Calculated properties

Li8Hg in I4/mmm by DFT-PBEsol -> atomic volume 18.4 Å³/atom
ordered GaAs0.2Sb0.8 in I-4, -0.75% biaxial strain in the (110) plane by DFT-PBEsol -> atomic volume 27.0 Å³/atom
W5RuNi2 in P-4m2 by PET-OMat-S (machine-learned potential) -> atomic volume 14.6 Å³/atom
Mg2Pb3Se3S2 in Imm2 by DFT-HSE06 -> atomic volume 24.9 Å³/atom